{"compound": "Sr-doped polar orthorhombic HfO2 (Pca2₁) with Sr on 3.12% of cation sites and charge-compensating vacancies on 1.56% of O sites", "system": "film orientation (111), biaxial strain 0%, one Hf31SrO63 SQS, switching path: uniform, via tetragonal", "method": "r2SCAN+rVV10", "remark": "not checked against measurements; the tetragonal structure is distorted", "switching barrier [meV per formula unit]": 67.6, "energy of the reversed state relative to the start, with the dopants left in place [meV per formula unit]": 31.0, "spontaneous polarization (half the charge switched along c) [μC/cm²]": 49.3, "spontaneous polarization (normal to the film) [μC/cm²]": 28.7}
{"compound": "polar orthorhombic (Pca21) ZrO2 with Ba on 3.12% of the cation sites and compensating vacancies on 1.56% of the O sites", "system": "(111) film at +2% biaxial strain, one quasi-random Zr31BaO63 cell, uniform polarization reversal with the polar and spacer layers swapping roles", "method": "r2SCAN+rVV10", "remark": "not checked against measurements", "switching barrier [meV per formula unit]": 39.3, "energy of the reversed state relative to the start, with the dopants left in place [meV per formula unit]": 18.3, "spontaneous polarization (half the charge switched along c) [μC/cm²]": 44.0, "spontaneous polarization (normal to the film) [μC/cm²]": 25.0}
{"compound": "Pca21-phase HfO2 doped with 3.12% Gd and 3.12% Sc (cation-site basis) and containing 1.56% compensating O vacancies (O-site basis)", "system": "fully relaxed at zero stress, one Hf30GdScO63 special quasirandom structure, uniform switching path that exchanges the polar and spacer layers", "method": "DFT-LDA", "remark": "not checked against measurements; the band's highest image may be no saddle; another path to the same state is lower", "switching barrier [meV per formula unit]": 139.7}
{"compound": "La-doped polar orthorhombic Hf0.5Zr0.5O2 (Pca2₁) with La on 6.25% of cation sites and charge-compensating vacancies on 1.56% of O sites", "system": "(111)-oriented film at +2% biaxial strain, single Hf15Zr15La2O63 special quasirandom structure, lowest unconstrained polarization-switching path found for 32 formula units", "method": "DFT-LDA", "remark": "not checked against measurements", "switching barrier [meV per formula unit]": 14.3}
{"compound": "polar o-HfO2 co-doped on the cation sublattice with Al (3.12%) and Ta (3.12%)", "system": "fully relaxed at zero stress, one Hf30AlTaO64 special quasirandom structure, uniform switching path that exchanges the polar and spacer layers", "method": "DFT-LDA", "remark": "not checked against measurements", "switching barrier [meV per formula unit]": 107.2, "energy of the reversed state relative to the start, with the dopants left in place [meV per formula unit]": -1.7, "spontaneous polarization (half the charge switched along c) [μC/cm²]": 55.0}
{"compound": "Sc-doped wurtzite GaN with Sc on 41.7% of cation sites", "system": "(0001)-oriented film at 0% biaxial strain, single Ga28Sc20N48 special quasirandom structure, lowest unconstrained polarization-switching path found for 48 formula units", "method": "r2SCAN+rVV10", "remark": "not checked against measurements", "switching barrier [meV per formula unit]": 74.8}
{"compound": "wurtzite AlN co-doped with Mg (16.7% of cation sites) and Ta (8.33% of cation sites)", "system": "film orientation (0001), biaxial strain 0%, one Al36Mg8Ta4N48 SQS, switching path: uniform, via layered hexagonal", "method": "DFT-LDA", "remark": "not checked against measurements", "switching barrier [meV per formula unit]": 281.9, "energy of the reversed state relative to the start, with the dopants left in place [meV per formula unit]": 6.4, "spontaneous polarization (half the charge switched along c) [μC/cm²]": 127.8}
{"compound": "wurtzite ZnO with Mg on 8.33% of the cation sites", "system": "stress-free, one quasi-random Zn44Mg4O48 cell, lowest unconstrained path found for polarization reversal in 48 formula units", "method": "DFT-LDA", "remark": "not checked against measurements", "switching barrier [meV per formula unit]": 63.7}
{"compound": "Lu-doped wurtzite GaN with Lu on 33.3% of cation sites", "system": "no applied stress, one quasirandom Ga32Lu16N48 supercell, single-domain homogeneous reversal by way of the h-BN-type structure", "method": "DFT-LDA", "remark": "not checked against measurements", "switching barrier [meV per formula unit]": 221.9, "energy of the reversed state relative to the start, with the dopants left in place [meV per formula unit]": 1.5, "spontaneous polarization (half the charge switched along c) [μC/cm²]": 113.8}
{"compound": "Ta,N-codoped polar orthorhombic HfO2 (Pca2₁) with Ta on 3.12% of cation sites and N on 1.56% of anion sites", "system": "unstressed, one Hf31TaO63N SQS, uniform polarization inversion, SA-type oxygen displacement across the cation planes, Pbcm structure on the path", "method": "r2SCAN+rVV10", "remark": "not checked against measurements", "switching barrier [meV per formula unit]": 162.5, "energy of the reversed state relative to the start, with the dopants left in place [meV per formula unit]": 3.2, "spontaneous polarization (half the charge switched along c) [μC/cm²]": 67.9}
{"compound": "HfO2 (Pca2₁) doped with Si at 6.25% of the cation sublattice", "system": "film orientation (001), biaxial strain -1%, one Hf30Si2O64 SQS, switching path: uniform, via Pbcm, oxygen through the cation planes", "method": "HSE06 on r2SCAN+rVV10 geometries", "remark": "not checked against measurements", "switching barrier [meV per formula unit]": 211.5}
{"compound": "polar orthorhombic (Pca21) ZrO2", "system": "(111) film at +3% biaxial strain, lowest unconstrained path found for polarization reversal in 32 formula units", "method": "HSE06 on r2SCAN+rVV10 geometries", "remark": "not checked against measurements", "switching barrier [meV per formula unit]": 11.0}